Simulation summary

r2SCAN+rVV10 run on hydroxylated m-HfO2(-111) with terminal and bridging OH coverages of 2.3 and 2.3 nm⁻², surface Hf atom (bonded to 6 O, and to N of the adsorbate; 1.5 Å below the adsorbate-free surface's top heavy atom; one of 2 alike) beside intact adsorbed SiH2(NHtBu)2, coverage 0.76 per nm² finished: shortest Hf–O bond length = 2.00 Å, maximum Hf–O bond length = 2.27 Å, Hf–N bond length to the adsorbate = 2.27 Å